Al on Si's site next to interstitial Co in diamond cubic Si in Fd-3m (charge 0, spin 1, about C3v symmetry, nucleus: Si with 4 Si at 2.36 to 2.39 Å and 1 Co at 2.77 Å, 2.77 Å from the atom with the most spin, mean of 3 alike) was studied in r²SCAN on HSE06 geometries, where its net spin within the atom's Voronoi cell equals -0.004 electrons.

One triplet O2 molecule in Si₂N₂O with an amorphous structure (most stable location in one simulation box, center-to-nearest-atom distance in undisturbed glass: 2.31 Å, shortest O···O contact: 2.48 Å) was studied in rev-vdW-DF2 on r²SCAN+rVV10 geometries (remark: not checked against measurements; a learned potential made the glass; the search can miss sites where the gas takes an electron or reacts), where its solution energy (relative to the free gas, negative if bound) equals 0.65 eV.

Within HSE06, a Fe interstitial in B3 AlAs (neutral defect with 2 unpaired electrons) is found to have a separation between the iron atom and each of its 4 nearest aluminum atoms of 2.51 Å, a Fe–Al bond-stretching stiffness for each of the 4 Al atoms closest to Fe of 2.3 eV/Å², a separation between the iron atom and each of its 6 nearest arsenic atoms of 2.84 Å and a Fe–As bond-stretching stiffness for each of the 6 As atoms closest to Fe of 0.8 eV/Å².

Within r²SCAN+rVV10, the removal of one surface atom as Mo(g) on Mo(110) with 3.6 × 10¹⁴ F atoms/cm² adsorbed onto its 0.5 ML (2×1) phase of threefold-hollow O (1.12 nm² surface cell) (remark: not checked against measurements; an upper bound) is found to have an E_removal (easiest site found, any ligands from the surface) of 7.72 eV.